First-principles data

Within r²SCAN+rVV10, KNa2BP2 (#58) is found to have a mean atomic volume of 25.2 Å³ per atom.
RbTlP2Se6 (Imm2) was studied in r²SCAN+rVV10, where its mean atomic volume equals 28.6 Å³ per atom.
V2Re2RuSi (#65) was studied in PBEsol, where its mean atomic volume equals 13.2 Å³ per atom.
Within r²SCAN+rVV10, TiP2Se2S4 (#43) is found to have a mean atomic volume of 26.1 Å³ per atom.